Q: What does r²SCAN and HSE06 give for Ba₂LaRuO₆ in C2/m, #12?
A: The high-frequency dielectric constant is 5.00, the vibrational part of the static dielectric constant is 23.3, the index of refraction is 2.24, the refractive index anisotropy (Δn) is 0.012, the sub-gap reflectivity R is 0.146 and the electronic polarizability is 21.4 Å³ per formula unit.

Task: estimate the HSE06 result for InAlSb2 in P-4m2.
Answer: high-frequency dielectric constant 11.4, index of refraction 3.38, refractive index anisotropy (Δn) 0.003, sub-gap reflectivity R 0.296 and electronic polarizability 23.6 Å³ per formula unit